We ran DFT-LDA on La2NiSi3(11-20) (P-6m2, hexagonal) (6.0 Å film) and found that its work function is 3.7 eV.
When a free-standing 2D crystal of SnSSe (Cm, monoclinic) (2 layers) is calculated with PBE+D3(BJ), the mean distance to the nearest neighbour is 2.633 Å, the height between the outermost atoms is 9.232 Å and the mean spacing of the layers is 5.968 Å.
When Ti5NiBPb2 (Amm2, orthorhombic) is calculated with DFT (PBE), the magnetic moment is 0.2 μB/atom.
When a substitutional W impurity at the Ta site (WTa) in TiTaAl4 (Amm2, orthorhombic) (1 in 6) is calculated with DFT (PBE), the lattice constant a is 3.991 Å, the lattice constant b is 3.924 Å, the lattice constant c is 12.24 Å, the mean distance from the doped site to its 12 nearest neighbours is 2.833 Å and the change in volume per atom is -0.553 %.
We ran DFT (PBE) on RuFe2Ni(110) (P4/mmm, tetragonal) (8.4 Å film) and found that its work function is 4.3 eV.
When GeSiCSn(11-20) (P3m1, trigonal) (7.5 Å film) is calculated with DFT (PBE), the mean distance to the nearest neighbour is 2.059 Å, the distance between the film's outermost nuclei is 6.915 Å and the shortest distance between two atoms is 1.778 Å.
We ran PET-OMAD-S (machine-learned potential) on a neutral Pb antisite on the Ti site (PbTi) (5-fold site) in Pb3ZrTi2O9 (Cm, monoclinic) (30-atom cell, from the pure elements) and found that its formation energy is 7.8 eV.
We ran DFT (PBEsol) on a substitutional Ti impurity at the Bi site (TiBi) in a sheet of BiSbSe3 (1 in 4) (remark: doubtful: the moment doesn't fit the electron count, so bands are partly filled on this k-mesh) and found that its net spin moment of the cell is 0.778 μB and its largest spin moment on one atom is 0.459 μB.
We ran CHGNet 0.3.0 (machine-learned potential) on yttrium nickel borocarbide(100) (I4/mmm, tetragonal) (5.3 Å film) and found that its surface energy is 1.2 J/m2.
We ran DFT (PBE) on a neutral vacant Mg site (VMg) in MgCdZnO3 (P-3m1, trigonal) (48-atom cell) (remark: doubtful) and found that its calculated widest gap near the Fermi level is 0.646 eV.
We ran DFT (PBEsol) on a neutral Si-on-Sn antisite (site 1 of 2) in SnSi2Ge3 (P3m1) (36-atom cell, from the pure elements) (remark: doubtful: it includes the strain energy of another functional's geometry) and found that its formation energy is -0.1 eV.
When a (100) film of Mg5ZnO6 (about 13 Å thick, with Cd for the outermost Mg) is calculated with DFT (PBEsol), the electron affinity is 4.3 eV.